{"formula": "(100) La4RuIr surface", "sg": "Cmmm", "case": "18.8-Å-thick slab", "xc": "r2SCAN+SOC", "D(E) averaged from about 0.2 eV below to about 0.2 eV above EF [states/eV per atom]": 0.661}
{"formula": "TiNb3", "sg": "Fm-3m", "xc": "r²SCAN", "D(E) averaged from about 0.2 eV below to about 0.2 eV above EF [states/eV per atom]": 1.710, "average vF [10⁵ m/s]": 4.197}
{"formula": "(110) WRu5Al4 surface", "sg": "P4/mmm", "case": "8.4-Å-thick slab", "xc": "PBEsol", "D(E) averaged from about 0.2 eV below to about 0.2 eV above EF [states/eV per atom]": 0.848}
{"formula": "(10-10) CoNi2Zn surface", "sg": "R-3m", "case": "5.8-Å-thick slab", "xc": "HSE06", "D(E) averaged from about 0.2 eV below to about 0.2 eV above EF [states/eV per atom]": 0.318, "spin polarization ratio near the Fermi energy [%]": -13.70, "maximum local spin moment [μ_B]": 2.270}
{"formula": "ordered ScTe0.5Se0.5", "sg": "R-3m", "xc": "r2SCAN+D3(BJ)", "D(E) averaged from about 0.2 eV below to about 0.2 eV above EF [states/eV per atom]": 0.560, "average vF [10⁵ m/s]": 3.291}
{"formula": "SrAg2GaGe", "sg": "I4mm", "xc": "r2SCAN-L", "D(E) averaged from about 0.2 eV below to about 0.2 eV above EF [states/eV per atom]": 0.391}
{"formula": "(110) Ti2NiAu surface", "sg": "P4mm", "case": "4.5-Å-thick slab", "xc": "BEEF-vdW", "D(E) averaged from about 0.2 eV below to about 0.2 eV above EF [states/eV per atom]": 0.978}
{"formula": "AgPSe", "sg": "Pnma", "case": "(100) surface, 18.4 Å film", "xc": "PBEsol", "D(E) averaged from about 0.2 eV below to about 0.2 eV above EF [states/eV per atom]": 0.152}